DFT results

DFT (PBEsol) run on CoNi (R-3m), (11-20) surface, 6.1 Å film finished: work function = 4.59 eV
DFT (PBEsol) run on AuInSn (R-3m), (11-20) surface, 7.0 Å film finished: work function = 4.33 eV
DFT (PBE) run on MoCrAl (I4mm), (110) surface, 10.8 Å film (remark: doubtful) finished: work function = 4.81 eV
DFT (PBEsol) run on GaSnTe2(110) slab (P4/mmm, no. 123), 9.1 Å film finished: work function = 4.64 eV